We ran LDA on r²SCAN+rVV10 geometries on a T-phase (P42/nmc) Hf0.5Zr0.5O2 (101) film with 6 layers of metal ions and vacuum on both sides (indexed on a 3.6 × 3.6 × 5.2 Å cell, Hf and Zr in alternate planes, 1×2 cell, bare, doped with 1 Si for Hf per 90 Å² cell, dopants in the second cation layer at the face with the lower vacuum level before doping) (remark: the same calculation in r2SCAN+rVV10 missed its lab check) and found that its Si segregation energy relative to the slab centre (negative if favourable) is 0.019 eV per Si.

We ran PBEsol on r²SCAN+rVV10 geometries on a slab model of the orthorhombic Pca21 ZrO2 (111) surface (free-standing, 6 cation layers) (polar axis c, with 1 × (OH⁻ added on the positive face and H⁺ added on the negative face), doped with 1 Si for Zr per 46 Å² cell, dopants in the outermost cation layer at the polarization's negative face) (remark: the same calculation in r2SCAN+rVV10 missed its lab check; includes a lasting rearrangement of the host) and found that its Si segregation energy relative to the slab centre (negative if favourable) is -1.411 eV per Si.